Zr2CN in #166 / optB86b-vdW / mean atomic volume: 12.5 Å³ per atom
CaBa2Ge2N2 in #11 / DFT-r2SCAN / mean atomic volume: 24.0 Å³ per atom
Cs2SiB4O9 in C2 / DFT-r2SCAN / mean atomic volume: 14.2 Å³ per atom
CuMg2Ca2As3 in #194 / r²SCAN+rVV10 / mean atomic volume: 21.6 Å³ per atom